Simulation summary

* HfTi4Te10 [P-3m1], neutral Te vacancy (site 5 of 5), 45-atom cell, from the pure elements: mBEEF (remark: doubtful: it includes the strain energy of another functional's geometry) formation energy 1.82 eV
* VCr3 [#123], neutral chromium-on-vanadium antisite (Cr_V), Cr-rich limit, 32-atom supercell: r2SCAN+rVV10 formation energy 0.88 eV
* ZnGa2SnN4 [Pmm2], neutral N vacancy (next to 2 Ga and 2 Zn), 32-atom cell, from the pure elements: r2SCAN+rVV10 (remark: doubtful: it includes the strain energy of another functional's geometry) formation energy 2.73 eV
* Cu3BiO4 [#223], neutral bismuth vacancy (V_Bi), 32 atoms per supercell, pure elements as reference: PBEsol formation energy 2.28 eV
* In3Sn [#123], neutral interstitial boron atom (B_i), In-rich limit, 32-atom supercell: PBEsol (remark: doubtful) formation energy 2.08 eV
* TaOCl2Br [#12], neutral oxygen vacancy (V_O), 30 atoms per supercell, pure elements as reference: HSE06+D3(BJ) (remark: doubtful: it includes the strain energy of another functional's geometry) formation energy 6.26 eV
* TiAl2 [#59], neutral interstitial hydrogen atom (H_i), Al-rich limit, 24-atom supercell: r2SCAN formation energy -0.59 eV
* Mg2Ir5ZnB2 [#127], neutral iridium-on-zinc antisite (Ir_Zn), 40 atoms per supercell, pure elements as reference: BEEF-vdW (remark: doubtful: it includes the strain energy of another functional's geometry) formation energy 1.68 eV